First-principles data

Within HSE12s, A15 Nb3Pt (#223) is found to have an electronic density of states near the Fermi level (within about 0.4 eV) of 0.911 states/eV per atom.
Within r²SCAN, B(O) (site 2 of 3) in Fe3O4 (#38) (substitution level 1/24) is found to have a substitution energy of 6.13 eV.
Within LDA, Ti(Ba)[0] in Ba2TiRuO6 (#123) (30-atom host supercell, chemical potentials taken from the elemental phases) (remark: doubtful: it includes the strain energy of another functional's geometry) is found to have a defect formation enthalpy ΔHf of 2.72 eV.
Within GGA-PBEsol, NaLi2AgIn2Ga2S8 (#5) is found to have a mass density of 3.541 g/cm3, an average nearest-neighbor distance ⟨dNN⟩ of 2.373 angstrom, an a of 8.202 angstrom, a b lattice parameter of 10.71 angstrom, a c lattice constant of 8.221 angstrom and a conventional unit-cell parameter β of 90.03 deg.
Within GGA-PBEsol, SnBi2As2S7 (#8) is found to have a mean Bi–neighbor distance (6 nearest neighbors) of 2.888 angstrom and a mean As–neighbor distance (6 nearest neighbors) of 2.592 angstrom.
CaRuB (P4/nmm) was studied in GGA-PBEsol, where its electronic density of states near the Fermi level (within about 0.4 eV) equals 0.601 states/eV per atom.
Within mBEEF, Au8Zn2Sn (#12) (remark: doubtful: it includes the strain energy of another functional's geometry) is found to have an E_f of -0.14 eV atom⁻¹.
Within OFR2, Ru substituting for Co in Zr3Co2PtAl3 (P-62m) (1 in 6) is found to have an electronic density of states near the Fermi level (within about 0.4 eV) of 0.598 states/eV per atom.
Within HSE06+BSE, Ba5SrTiO8 (#71) is found to have a n at 589 nm including e–h interaction of 2.087.
a Ti2Rh3Cu(10-10) slab (#164) (11.1 Å thick film) was studied in r2SCAN+SOC, where its work function Φ equals 4.07 eV.
Within PBEsol+SOC, Li2UBr6 (#12) is found to have a total magnetic moment per atom of 0.17 Bohr magnetons per atom.
Sb(Sn) in Y5Sn3 (#193) (substitution level 1/12) was studied in HSE, where its substitution energy equals -0.65 eV.
LiBaOH (#129) was studied in r2SCAN+rVV10, where its theoretical largest energy gap near the Fermi level equals 2.729 eV and its theoretical gap between the highest occupied and lowest unoccupied levels equals 2.729 eV.
Within r²SCAN, Ir2InGa (P4/mmm) is found to have an a of 2.986 angstrom, a c lattice constant of 6.866 angstrom, a mass density of 15.43 g/cm3, an average nearest-neighbor distance ⟨dNN⟩ of 2.665 angstrom and a min. internuclear distance of 2.605 angstrom.
The (101) surface of LaRhAsF (P4/nmm) (10.9 Å film) was studied in r2SCAN+SOC, where its work function Φ equals 3.70 eV.
The (100) surface of GaAs (P42/mnm) (10.4 Å film) was studied in HSE, where its IP equals 5.46 eV. When GaAs (F-43m) is measured, the ionisation energy is 5.4 eV (single crystal, (100) face, 298 K, photoemission yield spectroscopy).